Simulation summary

ωB97X-D3(BJ) gives gaseous BH2(OEt)⁺ (doublet, cation of: ethoxyborane) a zero-point energy E_ZP of 2.342 eV. ωB97X-D3(BJ) predicts that gaseous LaMe⁺ (doublet, cation of: methyllanthanum) has a zero-point energy E_ZP of 0.861 eV and a highest harmonic vibrational frequency of 3100 cm^-1. ωB97X-D3(BJ) predicts that gaseous H2NO⁺ (singlet, cation of: aminoxyl radical) has a zero-point energy E_ZP of 0.782 eV. ωB97X-D3(BJ) gives gaseous Zn(OH)2⁺ (doublet, cation of: dihydroxozinc) a zero-point energy E_ZP of 0.649 eV, a lowest normal-mode frequency (harmonic) of 122 cm^-1 and a highest harmonic vibrational frequency of 3852 cm^-1. ωB97X-D3(BJ) predicts that gaseous PtCl⁻ (singlet, anion of: platinum monochloride) has a zero-point energy E_ZP of 0.022 eV and a harmonic wave number ν̃_harm of 353 cm^-1. ωB97X-D3(BJ) gives gaseous GeH2Cl2⁻ (doublet, anion of: dichlorogermane) a zero-point energy E_ZP of 0.448 eV, a lowest normal-mode frequency (harmonic) of 102 cm^-1 and a highest harmonic vibrational frequency of 2079 cm^-1. ωB97X-D3(BJ) gives gaseous Sn(vinyl)2 (name: divinyltin) a zero-point energy E_ZP of 2.262 eV. ωB97X-D3(BJ) predicts that gaseous GaMe2(NCO) (name: (isocyanato)dimethylgallium) has a zero-point energy E_ZP of 2.324 eV. ωB97X-D3(BJ) predicts that gaseous RhCp(C4H6)⁻ (doublet, anion of: (butadiene)(cyclopentadienyl)rhodium) (remark: the ion is at best metastable) has a zero-point energy E_ZP of 4.570 eV. ωB97X-D3(BJ) predicts that gaseous ZrCpH (name: (cyclopentadienyl)hydridozirconium) has a zero-point energy E_ZP of 2.397 eV. ωB97X-D3(BJ) predicts that gaseous BHFCl (name: chlorofluoroborane) has a zero-point energy E_ZP of 0.447 eV. ωB97X-D3(BJ) gives gaseous Sn(SiMe3)Cl3⁺ (doublet, cation of: trichloro(trimethylsilyl)tin) a zero-point energy E_ZP of 3.126 eV. ωB97X-D3(BJ) gives gaseous c-C3H6⁺ (doublet, cation of: cyclopropane) a zero-point energy E_ZP of 2.133 eV. ωB97X-D3(BJ) gives gaseous AlBr3(thf) (name: tribromo(tetrahydrofuran)aluminium) a zero-point energy E_ZP of 3.388 eV. ωB97X-D3(BJ) gives gaseous Mg(SiH3)2 (name: bis(silyl)magnesium) a zero-point energy E_ZP of 1.311 eV. ωB97X-D3(BJ) predicts that gaseous AlMe(AsH3) (name: (arsine)(methyl)aluminium) has a zero-point energy E_ZP of 1.577 eV. ωB97X-D3(BJ) gives gaseous isoprene⁺ (doublet, cation of: 2-methyl-1,3-butadiene) a zero-point energy E_ZP of 3.071 eV. ωB97X-D3(BJ) gives gaseous GaCl3(NH3) (name: amminetrichlorogallium) a zero-point energy E_ZP of 1.175 eV, a lowest normal-mode frequency (harmonic) of 34 cm^-1 and a highest harmonic vibrational frequency of 3604 cm^-1. ωB97X-D3(BJ) gives gaseous MoBr(CO)⁺ (quintet, cation of: bromo(carbonyl)molybdenum) a zero-point energy E_ZP of 0.226 eV. ωB97X-D3(BJ) gives gaseous H2NCH2CH2NH2⁺ (doublet, cation of: ethylenediamine) a zero-point energy E_ZP of 2.992 eV. ωB97X-D3(BJ) gives gaseous Al(OAc)2⁻ (singlet, rearranged, anion of: bis(acetato)aluminium) a zero-point energy E_ZP of 2.796 eV. ωB97X-D3(BJ) gives gaseous AlMe2(vinyl)⁻ (doublet, anion of: dimethyl(vinyl)aluminium) (remark: the ion is at best metastable) a zero-point energy E_ZP of 3.030 eV. ωB97X-D3(BJ) gives gaseous Zn(OMe) (name: methoxozinc) a zero-point energy E_ZP of 1.108 eV, a lowest normal-mode frequency (harmonic) of 88 cm^-1 and a highest harmonic vibrational frequency of 3071 cm^-1. ωB97X-D3(BJ) predicts that gaseous MoCp2Cl2⁺ (doublet, cation of: dichlorobis(cyclopentadienyl)molybdenum) has a zero-point energy E_ZP of 4.812 eV.